Calculated properties

Sc3Tl2InS6 (C2/m)
functional: r2SCAN
calculated E_gap: 0.88 eV

V2TiS5Te (P3m1)
functional: rVV10
net magnetization: 0.18 μB per atom

MgY3C (Pm-3m)
functional: HSE06
DOS near EF (about ±0.2 eV): 0.909 states/eV per atom

Al2BAs3 (P3m1), pressure: 4.5 GPa
functional: r2SCAN
calculated E_gap: 0.87 eV

GaAl3N3P (Cm), -3% biaxial strain in the (010) plane
functional: LDA
ΔE vs. the undeformed cell: 19.96 meV per atom
mean in-plane normal stress in the tension-positive convention: -8.729 GPa

HgZnLaMg2 (Cmcm)
functional: PET-OMat-S (machine-learned potential)
V/N: 24.5 A^3/atom

Ni2CuGa4 (I4/mmm)
functional: r2SCAN
calculated E_gap: 0.00 eV

VZrHf2N4 (Pmmm)
functional: HSE06
calculated E_gap: 0.00 eV

MoCr3Nb2 (R-3m), -0.5% (0001) biaxial strain
functional: HSE06
DOS near EF (about ±0.2 eV): 0.564 states/eV per atom
ΔE vs. the undeformed cell: 0.675 meV per atom
mean in-plane normal stress in the tension-positive convention: -1.736 GPa

ScLi2NaP2 (P-3m1)
functional: PET-OMat-S+D3(BJ) (machine-learned potential)
C44: 58.49 GPa
VRH Poisson's ratio: 0.132
vL (polycrystal): 6.847 km s⁻¹
S-wave velocity of the polycrystalline material: 4.459 km s⁻¹
θD from elastic constants: 585.2 K

Li3NbSe2Te2 (Cmm2)
functional: DD-r²SCANH
calculated direct gap Eg,dir: 3.741 eV

TlRb2NaF6 (R-3)
functional: PBEsol
remark: without LO-TO splitting
highest-frequency Γ mode without LO–TO splitting: 463 1/cm

ScKPo2 (P63/mmc)
functional: PET-MAD-S 1.6 (machine-learned potential)
min. optical phonon freq. at Γ (imag. as negative): 25.49 1/cm

MnFeNiGa (Imm2)
functional: r2SCAN
ρ_calc: 8.498 g/cc
average distance from each atom to its closest neighbor: 2.476 Å
mean nearest-neighbour (NN) distance of iron for a coordination number of 8: 2.476 Å

CuGeP2 (I-42d), +1% biaxial strain in the (001) plane
functional: PBEsol
V/N: 18.5 A^3/atom

In2Ga2S3Se (Cm)
functional: r²SCAN+rVV10
min. optical phonon freq. at Γ (imag. as negative): 53.73 1/cm